DFT results

Q: What does HSE03 give for KNaTa2O6 (Pmm2)?
A: The calculated band gap is 3.30 eV.